First-principles data

NaS2 (space group I-42d), (110) surface, 10.3 Å film; HSE06@PBE; E_vac − E_VBM 6.1 eV
Ga5AlN6 (gallium aluminum nitride) (space group P31m), neutral missing Ga atom (site 2 of 2), 36-atom cell; GGA-PBE; average outward displacement of the defect's nearest neighbors 0.212 angstrom; maximum atomic displacement in the host lattice 0.217 angstrom
Li4AgF5 (lithium silver fluoride) (space group C2/m), neutral missing Li atom (5-fold site), 30-atom cell, from the pure elements; SevenNet-l3i5 (machine-learned potential); E_form 4.3 eV
W-Mo-Al compound WMoAl10 (space group P312), substitutional Hg on the Al site (site 4 of 5), 1 in 30; optB88-vdW; N(E) within ~0.4 eV of EF 0.203 states/eV per atom